First-principles data

When a neutral Sc-on-Al antisite in orthorhombic scandium aluminum nitride ScAl₂N₃ in Immm (30 atoms per supercell, pure elements as reference) is calculated with DFT-LDA (remark: doubtful: it includes the strain energy of another functional's geometry), the formation enthalpy is -1.25 eV.

We ran PET-OMat-S (machine-learned potential) on rhombohedral chromium zinc telluride CrZnTe₂ in R3̄m (remark: not the ground state) and found that its formation energy from the elements is -0.12 eV per atom.

When the (110) surface of L10 CoNi in P4/mmm (8.6 Å film) is calculated with DFT (PBEsol), the E_surf is 2.83 J/m^2.

We ran BLYP on triclinic BiSbAsPO₁₀ in P1 and found that its hole effective mass (harmonic mean over directions) is 2.446 m_e.

When the tetragonal ruthenium nickel silicide RuNiSi₄(101) surface in P4/mmm (thickness t = 12.8 Å) is calculated with DFT (PBE), the DOS within ~0.2 eV of E_F is 0.353 states/eV per atom.

We ran r2SCAN+D3(BJ) on a neutral Li vacancy (site 2 of 2) in Li3BS3 in Pnma (28-atom cell) and found that its net spin magnetisation per cell is 1 Bohr magnetons and its maximum site-projected spin moment is 0.175 Bohr magnetons.

When a two-dimensional crystal of rhombohedral Bi₂Te₂Se in R3̄m (1-layer) is calculated with r2SCAN+D3(BJ) (remark: doubtful: it includes the strain energy of another functional's geometry), the formation energy from the elements is -0.28 eV per atom.

We ran LAK on LiLaAg2 in P4/mmm (remark: doubtful: it includes the strain energy of another functional's geometry) and found that its LiAg–LaAg mixing energy (Pm3̄m endmembers as reference) is 118.9 meV per atom.

We ran HSE06 hybrid DFT on a neutral Se vacancy in trigonal ordered MoSSe₀.₅Te₀.₅ in P3m1 (simulation box of 24 atoms) and found that its computed occupied-unoccupied gap is 0.000 eV.

We ran DFT (PBE) on orthorhombic titanium tantalum silicide TiTaSi₄ in F222 and found that its DOS within ~0.4 eV of E_F is 0.269 states/eV per atom.

We ran DFT-LDA on orthorhombic ordered Ba₀.₅Ca₁.₅ZnN₂ in Amm2 and found that its atomic volume is 16.8 Å^3/atom.

When MoW2O9 in Cmmm is calculated with B3LYP, the computed energy gap is 1.67 eV.

When rhombohedral gallium sulfide Ga₂S₃ in R3̄ is calculated with RPBE+D3, the computed smallest valence-to-conduction band gap at the same k-point is 0.849 eV. Experiment gives Ga2S3 (Cc) a band gap of 2.8 eV.

When Ga substituting for Al (4-fold site) in Al2NP in R3m (1 in 26) is calculated with DFT (PBEsol) (remark: doubtful: it includes the strain energy of another functional's geometry), the substitution energy E_sub is 0.68 eV.

When TiVO4 in Pnc2 is calculated with SCAN, the computed energy gap is 0.00 eV.

We ran HSE03 on Sb at the S position (site 1 of 4) in orthorhombic ordered W₀.₂₅Mo₀.₇₅S₂ in Pmm2 (site fraction 1/16) and found that its computed max. energy gap near E_F is 0.738 eV and its computed occupied-unoccupied gap is 0.000 eV.

When orthorhombic AlIn₂P₂As in Imm2 is calculated with r2SCAN meta-GGA (remark: doubtful: it includes the strain energy of another functional's geometry), the formation energy from the elements is -0.48 eV per atom.

We ran DFT-LDA on a neutral Si-on-Ti antisite in monoclinic ordered TiSi₀.₅Ge₀.₅ in C2/m (28 atoms per supercell, pure elements as reference) (remark: doubtful: it includes the strain energy of another functional's geometry) and found that its formation enthalpy is 1.35 eV.

We ran r2SCAN meta-GGA on HfZr2TiO8 in Amm2 (remark: doubtful) and found that its electron effective mass m* is 2.64 m_e.

We ran DFT (PBEsol) on the (001) surface of PdNiGe in P4/nmm (18.6 Å film) and found that its nearest-neighbor distance averaged over all atoms is 2.408 Å, its separation of the film's two opposite outermost atomic planes is 16.52 Å and its shortest interatomic distance is 2.354 Å.

When FeCo6 in R-3m is calculated with MACE-MPA-0 (machine-learned potential), the bulk modulus is 170 GPa.

We ran DFT (PBEsol) on the neutral B interstitial in tetragonal TaSiAs in P4/nmm ((001)-oriented, in-plane biaxial strain of +1%, supercell size 24 atoms) and found that its DOS within ~0.4 eV of E_F is 0.247 states/eV per atom.

When Sb substituting for Pt in Cs2PtH6 in Fm-3m (1 in 4) is calculated with DFT (PBE) (remark: doubtful: it includes the strain energy of another functional's geometry), the substitution energy E_sub is 4.88 eV.

When tetragonal ordered Sc₀.₅In₀.₅N in I4₁/amd is calculated with MACE-MPA-0 (machine-learned potential), the formation energy from the elements is -0.82 eV per atom.

When the cubic lead telluride PbTe(110) surface in Fm3̄m (thickness t = 9.0 Å) is calculated with DFT-LDA, the IP is 4.88 eV. When PbTe (Fm-3m) is measured, the ionisation energy is 4.9 eV (photoemission threshold).

When Pt2Ga3 in P-3m1 is calculated with PBE+rVV10L, the DOS within ~0.4 eV of E_F is 0.228 states/eV per atom.

When orthorhombic ordered Hf₀.₅Ti₀.₅O₂ in Pmc2₁ is calculated with PET-OMAD-S (machine-learned potential), the atomic volume is 18.3 Å^3/atom.

When hexagonal strontium chloride SrCl₂ in P6̄2m is calculated with DFT (PBEsol), the computed energy gap is 4.66 eV. Measurements on SrCl2 (Fm-3m) find a band gap of 7.5 eV.

When C substituting for N (site 6 of 8) in Zn4Si3GeN8 in P1 (1 in 16) is calculated with r2SCAN meta-GGA, the unit-cell edge length a is 5.103 Å, the b is 5.282 Å, the cell parameter along the c axis is 6.321 Å, the ⟨d_NN⟩ (dopant site, 2-fold coordination) is 1.827 Å and the atomic volume change ΔΩ/Ω_0 is 0.900 %.

We ran DFT-LDA on the rock-salt RbCl(001) surface in Fm3̄m (thickness t = 9.8 Å) and found that its IP is 6.26 eV.

When the orthorhombic ordered Mg₀.₂₅Zn₀.₇₅O(010) surface in Amm2 (thickness t = 11.9 Å) is calculated with DFT (PBE), the IP is 5.89 eV.

When a neutral Al-on-Y antisite in YAlO3 in Pnma (40-atom cell, from the pure elements) is calculated with DFT (PBE), the formation enthalpy is 3.50 eV.